We ran HSE06 on a vacant O site neighboring a Si dopant on an Al site (Va_O–Si_Al) in alpha-alumina (space group R-3c) (charge 0, spin 1/2, about C1 symmetry, nucleus: Al with 5 O at 1.85 to 2.00 Å, 3.48 Å from the atom with the most spin) (remark: this charge is never the stable one; the isotropic part lacks core polarization) and found that its aluminum-27 A-tensor principal value closest to zero is 245 MHz, its intermediate-magnitude principal value of the ²⁷Al hyperfine tensor is 245 MHz and its ²⁷Al principal hyperfine constant Aii (largest in magnitude) is 291 MHz.